{"formula": "HfMnSi", "sg": "P-62m", "case": "(0001) surface", "xc": "DFT-r2SCAN", "γ_surf [J/m^2]": 2.26}
{"formula": "tetragonal CuMnAs", "sg": "P4/nmm", "case": "(001)-oriented surface", "xc": "DFT-r2SCAN", "work function [eV]": 3.35}